{"compound": "CuAuZnGeS4", "space_group": "I-4", "method": "OFR2", "remark": "doubtful: the cell and its end members may not have kept one structure", "ΔH_mix relative to Cu2ZnGeS4 (I-4) and Au2ZnGeS4 (I-4) [meV atom⁻¹]": 11.32}